Simulation summary

Crystal, Case, Theory, Remark, Dissociation energy at 0 K [eV]
gas-phase dissociation Sn(allyl)2⁺ (rearranged) → Sn(allyl)⁺ + allyl, -, ωB97M-V//ωB97X-D3(BJ), not checked against measurements, 0.98
gas-phase dissociation GeH2MeCl⁺ → GeHMeCl⁺ + H, -, ωB97M-V//ωB97X-D3(BJ), not checked against measurements, 0.67
the gas-phase dissociation TeH(NHMe)⁺ → TeH⁺ + NHMe, -, ωB97M-V//ωB97X-D3(BJ), not checked against measurements, 3.11
gas-phase dissociation Mo(CF3)Cl5⁺ (rearranged) → MoCl5⁺ + CF3, -, ωB97M-V//ωB97X-D3(BJ), not checked against measurements, 2.82
Cl atom loss from gas-phase V(CF₃)Cl₃⁻ to give V(CF₃)Cl₂⁻, -, ωB97M-V//ωB97X-D3(BJ), not checked against measurements; far from the other functionals, 4.19
the gas-phase dissociation Mo(iPrCp)H⁻ → Mo(iPrCp)⁻ + H, -, ωB97M-V//ωB97X-D3(BJ), not checked against measurements; a ground state's spin is unsure, 3.06
the gas-phase dissociation RuO2I2⁻ → RuO2I⁻ + I, -, ωB97M-V//ωB97X-D3(BJ), "not checked against measurements; unsure, as CCSD(T) disagrees", 1.27
gas-phase unimolecular decomposition of the TaF(OH) cation to Ta(OH) + F⁺, -, ωB97M-V//ωB97X-D3(BJ), not checked against measurements, 16.69
gas-phase dissociation InMe(OH)⁺ → InMe + OH⁺, -, ωB97M-V//ωB97X-D3(BJ), not checked against measurements, 8.76
gas-phase dissociation Cu(acac)(C2H4)⁺ → Cu(acac) + C2H4⁺, acac: acetylacetonato, ωB97M-V//ωB97X-D3(BJ), not checked against measurements, 4.04
gas-phase dissociation ZrCl3(StBu)⁻ → ZrCl2(StBu)⁻ (rearranged) + Cl, -, ωB97M-V//ωB97X-D3(BJ), not checked against measurements; a ground state's spin is unsure, 5.23
gas-phase dissociation Fe(CO)4(SMe2)⁺ → Fe(CO)3(SMe2) + CO⁺, -, ωB97M-V//ωB97X-D3(BJ), not checked against measurements; the double hybrid and the other functionals disagree; a ground state's spin is unsure, 8.87
gas-phase dissociation GeH2(NMe3)⁺ → GeH2⁺ (as loosely held pieces) + NMe3, -, ωB97M-V//ωB97X-D3(BJ), not checked against measurements, 2.92
the gas-phase dissociation IrMe(CO)4⁺ → Ir(CO)4 + CH3⁺, -, ωB97M-V//ωB97X-D3(BJ), not checked against measurements, 4.28
gas-phase unimolecular decomposition of the IrF₃Cl cation to IrF₂Cl + F⁺, -, ωB97M-V//ωB97X-D3(BJ), not checked against measurements; a ground state's spin is unsure, 9.35
gas-phase bond cleavage in MnOF₂⁻ yielding MnF₂ + O⁻, -, ωB97M-V//ωB97X-D3(BJ), not checked against measurements; the double hybrid and the other functionals disagree, 4.07